Simulation summary

crystal & symmetry & system & theory & remark & result \\
\hline
Na$_{6}$HgSb & P$\bar{6}$m2 & In substituting for Sb, 1 in 6 & PBE+D3 & - & N(E) within ~0.4 eV of E$_{F}$ 0.365 states/eV per atom \\
Na$_{3}$PSe$_{4}$ & P$\bar{4}$2$_{1}$c & Sb substituting for P, 1 in 4 & DFT (PBE) & - & cell parameter a 7.425 Å; c-axis length 7.490 Å; mean distance between the dopant and its 4 nearest neighbours 2.513 Å; relative change in volume per atom 2.185 % \\
NbMoSe$_{3}$S & P3m1 & - & PBE+rVV10L & - & N(E) within ~0.4 eV of E$_{F}$ 0.415 states/eV per atom \\
half-Heusler LuNiSb & - & neutral Ni vacancy, 24-atom cell, from the pure elements & DFT (PBEsol) & - & ΔE$_{f}$ 0.88 eV \\
NiFe (001) & Pmma & 12.9 Å film & DFT (PBEsol) & - & E$_{vac}$ − E$_{F}$ 4.65 eV \\
ordered AlP$_{0.4}$As$_{0.6}$ (100) & Imm2 & 4.0 Å film & DFT (PBEsol) & - & electron affinity (EA) 3.80 eV \\
BAl$_{4}$As$_{3}$Sb$_{2}$ & Cm & - & DFT (PBEsol) & - & mean atomic volume 23.6 Å^3/atom \\
Ga2Se2Te & R-3m & sheet, 3 layers & optB88-vdW & - & E$_{vac}$ − E$_{F}$ 5.50 eV \\
PdCuSn$_{2}$ (010) & Pnnm & 14.1 Å film & RPBE & - & E$_{vac}$ − E$_{F}$ 4.11 eV \\
Ga$_{3}$Al$_{3}$As$_{2}$N$_{4}$ & Cm & - & DFT (PBEsol) & - & energy of mixing ΔE$_{mix}$ (reference states: GaAlN$_{2}$ and GaAlAs$_{2}$, both in space group P3m1) 157.5 meV/atom \\
GeSe & R3m & - & rev-vdW-DF2 & - & G$_{H}$ 25.85 GPa; Hill-averaged Young's modulus 63.63 GPa; elastic stiffness constant C$_{11}$ 98.40 GPa; elastic stiffness constant C$_{12}$ 24.96 GPa; elastic stiffness constant C$_{13}$ 25.04 GPa; elastic stiffness constant C$_{33}$ 40.30 GPa \\
ordered Sn$_{0.5}$Si$_{0.5}$O$_{2}$ (100) & P2$_{1}$ & 9.3 Å film & DFT (PBE) & - & ionisation energy 8.12 eV \\
K2ClI & R-3m & (11-20) surface, 9.1 Å film & HSE06@PBE & - & electron affinity (EA) 1.33 eV \\
Tl$_{3}$VSe$_{4}$ & I$\bar{4}$3m & P substituting for Se, 1 in 16 & mBJ & - & net spin magnetisation per cell 1 Bohr magnetons; maximum atom-resolved spin moment 0.236 Bohr magnetons \\
ZrO$_{2}$ & - & slab cut parallel to the (100) plane, about 7 Å thick, with S for the outermost O & DFT (PBEsol) & - & nearest-neighbor distance averaged over all atoms 2.175 Å; thickness t measured between outermost atomic centres 7.373 Å; distance from a substituted site to the nearest host atom in the film 2.539 Å \\
W$_{2}$MoSi$_{6}$ & C222 & - & DFT (PBE) & doubtful: it includes the strain energy of another functional's geometry & formation energy -0.32 eV/atom \\
IrPt$_{2}$PdSi$_{4}$ & Pm & - & PET-OMat-S (machine-learned potential) & - & formation energy -0.67 eV/atom \\
GeSb$_{2}$Te$_{4}$ & - & ultrathin sheet & DFT (PBE) & doubtful & ionisation energy 5.13 eV \\
CdZn$_{2}$Se$_{3}$ & P6$_{3}$mc & Mg substituting for Zn (site 1 of 2), 1 in 12 & HSE06@PBE & - & computed largest gap near E$_{F}$ 1.851 eV; computed highest occupied to lowest unoccupied eigenvalue gap 1.851 eV \\
TiVSi$_{4}$ (110) & F222 & 8.1 Å film & optB86b-vdW & - & E$_{vac}$ − E$_{F}$ 4.32 eV \\
ZrPtS$_{2}$Se$_{2}$ & Pm & ultrathin sheet, 1 layer & r²SCAN+D3(BJ) & - & formation energy -0.92 eV/atom \\
ε-W$_{2}$C & - & N substituting for C (site 1 of 2), 1 in 9 & SCAN & doubtful: it includes the strain energy of another functional's geometry & ΔE$_{sub}$ -0.27 eV \\
Sn3Si5 & R3m & Al substituting for Sn (site 1 of 3), 1 in 12 & SevenNet-0 (machine-learned potential) & - & ΔE$_{sub}$ -0.16 eV \\
ordered WS$_{0.25}$Se$_{1.75}$ & Pm & neutral Se vacancy (site 5 of 7), 24-atom cell & r²SCAN+rVV10 & - & mean radial displacement of the defect's first coordination shell (positive outward) -0.070 Å; maximum host-atom displacement 0.081 Å \\
MgZnSSe (11$\bar{2}$0) & P3m1 & 6.1 Å film & PBEsol+D3(BJ) & - & computed energy band gap 2.63 eV \\
Ta$_{4}$MnS$_{8}$ & P6$_{3}$/mmc & neutral Ta vacancy (site 2 of 2), 26-atom cell & DFT (PBE) & - & net spin magnetisation per cell 7.915 Bohr magnetons; maximum atom-resolved spin moment 3.691 Bohr magnetons \\
TiRuSi & Pnma & - & DFT (PBEsol) & doubtful: the average over energy may be far from the value at the Fermi level itself, and can even change the other way & N(E) within ~0.4 eV of E$_{F}$ 0.615 states/eV per atom \\
AuCd (11$\bar{2}$0) & P$\bar{6}$m2 & 7.6 Å film & PBE+D3 & - & N(E) within ~0.2 eV of E$_{F}$ 0.445 states/eV per atom \\
AlGa$_{3}$Se$_{2}$S$_{2}$ & - & ultrathin sheet & HSE06@PBE & doubtful & electron affinity (EA) 3.35 eV \\
Na$_{2}$LiF$_{3}$ (10$\bar{1}$0) & P$\bar{3}$m1 & 11.0 Å film & WC & - & electron affinity (EA) 0.98 eV \\
ordered Hf$_{0.5}$Zr$_{0.5}$O$_{2}$ (100) & I$\bar{4}$m2 & 4.0 Å film & MACE-MPA-0 (machine-learned potential) & - & surface energy σ 0.79 J/m2 \\
ZrTaS$_{4}$ & P2/m & ultrathin sheet, 2 layers & PBE+D3(BJ) & - & N(E) within ~0.2 eV of E$_{F}$ 0.352 states/eV per atom \\